Simulation summary

| formula | system | functional | remark | binding energy (positive if bound) relative to interstitial F 6.4 Å into the amorphous SiO2 (Fermi level at the CBM of Si) [eV] |
|---|---|---|---|---|
| Si dangling bond (backed by three O) with added F near the interface of SiO2 on Si(001) (model 4) | 3.3 Å into the amorphous SiO2 from interface 1 | r2SCAN meta-GGA | one site in one model; the site was built around H, so may be tight; a lower structure may be missing; not checked against measurements | 3.67 |